Simulation summary

When a (111) slab of Ca2PO3N in Pnma is calculated with r2SCAN+rVV10 (remark: perhaps lowered by a distortion), the E_surf is 1.2 J/m^2. We ran r²SCAN on the (114) surface of V2Ru in I4/mmm and found that its E_surf is 3.3 J/m^2. When a (110) slab of Al(SO4)(OH) in C2/c is calculated with r²SCAN, the E_surf is 0.5 J/m^2. We ran r2SCAN+rVV10 on the (131) surface of ScGe2 in Cmcm and found that its E_surf is 1.3 J/m^2. We ran r²SCAN on a (111) slab of PaZrCo in P4/mbm (non-spin-polarized) and found that its E_surf is 1.8 J/m^2. We ran r2SCAN+rVV10 on a (201) slab of Eu11Zn6Sb12 in C2/m and found that its E_surf is 0.7 J/m^2. When a (210) slab of spinel-type HgAl2Se4 is calculated with r²SCAN, the E_surf is 0.4 J/m^2. We ran r²SCAN on the (101) surface of BaSm2FeS5 in I4/mcm and found that its E_surf is 0.7 J/m^2. We ran r²SCAN on a (211) slab of Y2MgGe2 in P4/mbm and found that its E_surf is 1.3 J/m^2. When the (113) surface of Co7Ir3 in Amm2 is calculated with r²SCAN, the E_surf is 2.4 J/m^2. When a (10-11) slab of BaMg2(PO4)2 in P-3 is calculated with r²SCAN, the E_surf is 0.5 J/m^2. We ran r²SCAN on the (100) surface of NbW4 in C2/m and found that its E_surf is 3.4 J/m^2. When a (20-21) slab of BaPt3Cu2 in P6/mmm is calculated with r²SCAN, the E_surf is 1.4 J/m^2. We ran r²SCAN on a (023) slab of LiNb2O5 in Cmcm and found that its E_surf is 0.8 J/m^2. We ran r²SCAN on a (1-10) slab of Ba8InRh7F40 in P-1 and found that its E_surf is 0.2 J/m^2. We ran r²SCAN on a (210) slab of B2 ZrZn and found that its E_surf is 2.0 J/m^2.